{"compound": "Ni–S bond in gas-phase NiS", "method": "ωB97M-V//ωB97X-D3(BJ)", "remark": "not checked against measurements", "bond dissociation energy (BDE) at 0 K [eV]": 3.33}
{"compound": "Ni–F bond in gas-phase NiF", "method": "CCSD(T)//ωB97X-D3(BJ)", "remark": "not checked against measurements", "bond dissociation energy (BDE) at 0 K [eV]": 4.48}
{"compound": "the gas-phase dissociation Mo(cod)(CO) → Mo(cod) + CO", "system": "cod: 1,5-cyclooctadiene", "method": "r²SCAN-D4//ωB97X-D3(BJ)", "remark": "not checked against measurements", "bond dissociation energy (BDE) at 0 K [eV]": 1.68}
{"compound": "CH3 + F channel of gas-phase CH3F dissociation", "method": "PBE0-D3(BJ)//ωB97X-D3(BJ)", "remark": "not checked against measurements", "bond dissociation energy (BDE) at 0 K [eV]": 4.61}
{"compound": "gas-phase dissociation InF3(NCMe) → InF2(NCMe) + F", "system": "NCMe: acetonitrile", "method": "r²SCAN-D4//ωB97X-D3(BJ)", "remark": "not checked against measurements", "bond dissociation energy (BDE) at 0 K [eV]": 4.67}
{"compound": "SiClI + Cl channel of gas-phase SiCl2I dissociation", "method": "CCSD(T)//ωB97X-D3(BJ)", "remark": "not checked against measurements", "bond dissociation energy (BDE) at 0 K [eV]": 2.84}
{"compound": "the gas-phase dissociation Cp → C5H4 (SMILES [C]1C=CC=C1) + H", "system": "parent molecule: cyclopentadienyl radical", "method": "B2GP-PLYP-D3(BJ)//ωB97X-D3(BJ)", "remark": "not checked against measurements", "bond dissociation energy (BDE) at 0 K [eV]": 4.78}
{"compound": "gas-phase dissociation SiMe(NMe2)3 → SiMe(NMe2)2 + NMe2", "method": "PBE0-D3(BJ)//ωB97X-D3(BJ)", "remark": "not checked against measurements", "bond dissociation energy (BDE) at 0 K [eV]": 3.95}